Simulation summary

compound, space group, theory, result
LaCuAs, "P6₃/mmc, #194", DFT-r2SCAN, wavelength of the dip in R(λ) 420 nm; reflectivity at the dip 34 %
Cs₂KLuAs₂, "Ibam, #72", r2SCAN+rVV10, m_e* (DOS) 0.33 m_e; effective density of states at the conduction band edge at room temperature 4.7e+18 cm^-3; energy of the next conduction band above the lowest one 0.02 eV; hole effective mass 1.1 m_e; DOS effective mass m*_DOS (holes) 2.5 m_e; N_V (300 K) 1e+20 cm^-3
Ba₃In₂I₈, "C2/m, #12", r2SCAN+rVV10, energy above hull (E_hull) 120 meV atom⁻¹; cohesive energy (E_coh) 3.31 eV/atom; ρ 4.22 g/cc; energy of formation including the spin-orbit interaction -1.474 eV/atom
NiRu₃Ga₄, "Pmmm, #47", DFT-r2SCAN, perceptual lightness L* 74; a* value -2; b* value 2; CIELAB chroma C* 3
Pd₄CuAl, "C2/m, #12", DFT-r2SCAN, absorptive part of the interband relative permittivity at 3 eV 9.7; absorptive part of the interband relative permittivity at 5 eV 4.9
CoNiCuGe, "F4̄3m, #216", DFT-r2SCAN, average QTAIM atomic volume of Co 10.8 Å3; average QTAIM atomic volume of Ni 11.1 Å3; average QTAIM atomic volume of Cu 10.6 Å3; average QTAIM atomic volume of Ge 13.2 Å3
La₃Pd₄Ag₂, "C2/m, #12", DFT-r2SCAN, "mean ε2 over 800–2500 nm (interband only, no Drude term) 31"
LaY2NpO8, P2/m, DFT-r2SCAN, per-atom electron population of the occupied Np(6d) states 1.5; normalized first moment of the occupied Np 6d projected density of states about the VBM -4.48 eV; per-atom electron population of the occupied Np(5f) states 3.5; normalized first moment of the occupied Np 5f projected density of states about the VBM -2.74 eV; per-atom electron population of the occupied O(2p) states 4.7; normalized first moment of the occupied O 2p projected density of states about the VBM -2.58 eV
Se₂Cl₂, "P2₁/c, #14", r2SCAN+rVV10, per-atom electron population of the occupied Se(4p) states 3.8; per-atom electron population of the occupied Cl(3p) states 5.3; normalized first moment of the occupied Cl 3p projected density of states about the VBM -2.78 eV
Ca₂Ni₁₂As₇, "P6̄, #174", DFT-r2SCAN, C11 222 GPa; C12 120 GPa; C13 100 GPa; C33 208 GPa; C44 34.6 GPa
ScHf₂Co₃, "P3̄m1, #164", DFT-r2SCAN, DOS at the Fermi level (SOC included) 0.40 per eV per atom; spin-orbit-corrected cohesive energy E_coh 5.39 eV/atom
Nd₃Pt₄, "R3̄, #148", DFT-r2SCAN, optical reflectivity R at 450 nm 49 %; optical reflectivity R at 550 nm 51 %; optical reflectivity R at 633 nm 55 %; optical reflectivity R at 650 nm 55 %
Cu₂NpIrO₈, "Cmmm, #65", r2SCAN+U, Cu-projected spin moment magnitude from a calculation with spin-orbit coupling 0.68 Bohr magnetons; Np-projected spin moment magnitude from a calculation with spin-orbit coupling 0.93 Bohr magnetons; Ir-projected spin moment magnitude from a calculation with spin-orbit coupling 0.81 Bohr magnetons
ScIrSn, "P6₃/mmc, #194", DFT-r2SCAN, average QTAIM atomic volume of Sc 10.8 Å3; average QTAIM atomic volume of Ir 25.4 Å3; average QTAIM atomic volume of Sn 19.3 Å3
Ce₂O₂IBr, "P4mm, #99", r2SCAN+U, calculated energy band gap 1.4 eV
CsK₂TlBr₄, "P2/m, #10", r2SCAN+rVV10, NN K–Br separation 3.23 Å; NN Tl–Br separation 3.39 Å; NN Cs–Br separation 3.49 Å
CsGdBeF₆, "P2₁/m, #11", r2SCAN shifted to the HSE06 gap, direct-transition absorption onset at α = 1 × 10⁴ cm⁻¹ 9.73 eV; calculated excess of the optical onset over the energy gap 0.12 eV; direct-transition absorption onset at α = 10 × 10⁴ cm⁻¹ 9.89 eV; 589 nm absorption coefficient due to k-conserving transitions 0.00 per μm; ideal solar cell efficiency for a 0.5 μm thick absorber with direct absorption only 0.0 %
Mg₂PdCu₂, "R3̄m, #166", DFT-r2SCAN, unsigned quadrupole coupling constant (QCC) of Pd 159 MHz; highest-frequency Pd NQR line 47.6 MHz; principal component of the electric field gradient at the copper site -1.88 ×10²¹ V/m²; EFG asymmetry parameter η at the Cu site 0.00; unsigned quadrupole coupling constant (QCC) of Cu 10.0 MHz; highest-frequency Cu NQR line 5.01 MHz
Ba₂YTi₃O₈, "P4/mmm, #123", r2SCAN+U, maximum spin moment within an atomic sphere 0.45 Bohr magnetons
C7H3O2N2Cl, P-1, r2SCAN+rVV10, principal component of the electric field gradient at the chlorine site 37.3 ×10²¹ V/m²; EFG asymmetry parameter η at the Cl site 0.20; unsigned quadrupole coupling constant (QCC) of Cl 73.6 MHz; highest-frequency Cl NQR line 37.0 MHz
Mg4NiGa, C2/c, DFT-r2SCAN, intraband plasma frequency 4.42 eV; square root of the mean-square Fermi velocity 6.35 ×10⁵ m/s; ρλ 17.4 ×10⁻¹⁶ Ω m²; lowest plasma frequency ω_p 4.00 eV; maximum plasma frequency 4.87 eV; best-axis ρλ 15.0 ×10⁻¹⁶ Ω m²
RbAl(SO4)2, P-3m1, DFT-r2SCAN, unsigned quadrupole coupling constant (QCC) of Al 1.32 MHz; highest-frequency Al NQR line 0.395 MHz; principal component of the electric field gradient at the sulfur site -3.99 ×10²¹ V/m²; EFG asymmetry parameter η at the S site 0.00; unsigned quadrupole coupling constant (QCC) of S 6.69 MHz; highest-frequency S NQR line 3.35 MHz
TaIrPd2, Amm2, DFT-r2SCAN, real part of the relative permittivity at 633 nm 16; ε″(633 nm) 32
Zr₅InBi₃, "P6₃/mcm, #193", DFT-r2SCAN, unsigned quadrupole coupling constant (QCC) of Bi 52.4 MHz; highest-frequency Bi NQR line 8.64 MHz
CdMnIn₄Se₈, "P4̄, #81", r2SCAN+rVV10 shifted to the HSE06 gap, ordinary refractive index at 589 nm 2.93; RI at 589 nm (along c) 2.89
Ti4Rh4Pt5, I4/m, DFT-r2SCAN, C_abs/V of a small sphere in water (400–700 nm) 8.1 μm²/μm³; C_abs/V of a small sphere in water (700–1350 nm) 3.3 μm²/μm³
UZrS3, Pnma, DFT-r2SCAN, per-atom electron population of the occupied U(6d) states 2.3; per-atom electron population of the occupied U(5f) states 3.1; normalized first moment of the occupied U 5f projected density of states about E_F -0.81 eV; per-atom electron population of the occupied Zr(4d) states 2.8; per-atom electron population of the occupied S(3p) states 4.5; normalized first moment of the occupied S 3p projected density of states about E_F -4.52 eV
Sc₃NiAg, "Fmmm, #69", DFT-r2SCAN, real part of the relative permittivity at 633 nm -4.1; ε″(633 nm) 12
Pd7Ge2Bi, I4/mmm, DFT-r2SCAN, unscreened intraband plasma energy 4.74 eV; minimum unscreened plasma energy over polarizations 4.28 eV; lowest plasmon energy ħω_pl 13.27 eV; localised surface plasmon Q factor (−ε_1/ε_2) for 633 nm light 0.25; solar absorptance α_s (opaque) 38 %; visible transmittance T_vis at a film thickness of 10 nm 24 %
La₂Au₂As₃, "C2/m, #12", DFT-r2SCAN, nearest-neighbour As–As distance 2.46 Å; NN Au–As separation 2.57 Å; NN La–As separation 3.04 Å
HfTiGe₄, "Amm2, #38", DFT-r2SCAN, Hf 5d contribution to N(E_F) in states per eV per Hf atom 0.33; Ti 3d contribution to N(E_F) in states per eV per Ti atom 0.65; Ge 4s contribution to N(E_F) in states per eV per Ge atom 0.035; Ge 4p contribution to N(E_F) in states per eV per Ge atom 0.11
Sr(SH)₂, "P3̄m1, #164", r2SCAN + SOC, VB spin splitting 0.00 meV; valence-band spin-splitting constant 0.00 eV Å; conduction-band spin splitting 0.00 meV; k-linear conduction-band spin-splitting coefficient 0.00 eV Å